## Cs2PbF2Cl2 (I4/mmm)
HSE06 results
electron band mass: 0.56 m_0

## WMo2Se4Te2 (Cm), 2D form, thickness of 2 layers
r2SCAN+D3(BJ) results
electron band mass: 0.52 m_0

## CsTiTeSe (Cc)
r2SCAN+rVV10 results
remark: doubtful
electron band mass: 1.81 m_0

## Sn4Ge4Se5Te3 (Pm), sheet, 1 layer
LDA results
remark: doubtful: the cells may differ in a second way, such as a distortion that only some of them made, so their differences needn't come from the stated change
electron band mass: 0.21 m_0

## Cs3KAu4 (Im-3m)
MS2 results
remark: doubtful: the gap is so narrow that the bands may be inverted
electron band mass: 0.26 m_0

## PbAt2 (P6_3mc)
HSE06 results
electron band mass: 0.22 m_0

## Al3As2Sb (P6_3mc)
WC results
electron band mass: 0.11 m_0

## Fr4TlBr5 (I4)
MS0 results
remark: doubtful
electron band mass: 0.83 m_0

## CdSiAsP (I2_12_12_1)
HSE06 results
electron band mass: 0.28 m_0

## MgZnGeO4 (Imma)
LDA results
electron band mass: 0.27 m_0

## NaZnHgGaO4 (I-4)
PBEsol results
electron band mass: 0.15 m_0

## B4PAsSb2 (R3m)
r2SCAN results
electron band mass: 0.31 m_0

## Mg2TiO4 (P-1)
r2SCAN results
remark: doubtful
electron band mass: 2.26 m_0

## SrCa3Ge2S8 (C2)
PBEsol results
electron band mass: 0.57 m_0

## Ag2SiSe3 (Cmc2_1)
r2SCAN results
electron band mass: 0.15 m_0

## Ti2GeO6 (C2/c)
HSE06 results
electron band mass: 1.52 m_0

## Sn3PtS8 (P-3m1)
TASK results
electron band mass: 1.36 m_0

## SrGaNbO5 (C2/c)
PBEsol results
electron band mass: 0.89 m_0

## Ti2RuNiSb2 (I-42d)
r2SCAN results
electron band mass: 0.99 m_0

## CdAt2 (R-3m), 2D form, thickness of 2 layers
rVV10 results
electron band mass: 0.15 m_0

## Mg4As7P (P1)
HSE06 results
electron band mass: 0.45 m_0

## KLi2VO4 (I-42m)
LAK results
electron band mass: 4.23 m_0

## Nb4Fe2NiPtSn4 (I-4)
r2SCAN+rVV10 results
electron band mass: 0.82 m_0

## Cs2La2SnPbF12 (P3)
PBEsol results
electron band mass: 0.85 m_0

## K2C4N4IBr (C2/m)
LDA results
electron band mass: 1.27 m_0

## Sr4Zn2N2AsP (Pm)
PBEsol results
electron band mass: 0.65 m_0

## Rb4Mg2IClBr6 (C2/m)
r2SCAN results
electron band mass: 0.37 m_0

## W2S3Te (P2/m), 2D form, thickness of 3 layers
r2SCAN+D3(BJ)-ATM+SOC results
electron band mass: 0.55 m_0

## Co2MoSi3 (R3m)
optB86b-vdW results
remark: doubtful: the gap is so narrow that the bands may be inverted
electron band mass: 1.42 m_0

## ScSbSe3 (P2_1/m)
vdW-DF-cx results
electron band mass: 0.73 m_0

## germanous oxide (GeO) (Imm2)
HSE06 results
electron band mass: 0.73 m_0

## NaLa2TlSe3S (Pm)
r2SCAN results
remark: doubtful
electron band mass: 0.79 m_0